{"formula": "rearranged OH-bearing amorphous InGaZnO₄ slab with 6.9 Br atoms per nm² in place of OH", "case": "reaction OH(surface) + HBr(g) → Br(surface) + H2O(g), periodic surface cell, 1.16 nm² in area", "xc": "RPA@PBEsol//r2SCAN+rVV10", "remark": "not checked against measurements; a rebuilt layer, which a real surface needn't reach; one patch of a glass that a learned potential made", "coverage-averaged reaction energy, 0 → this coverage [eV]": -0.50}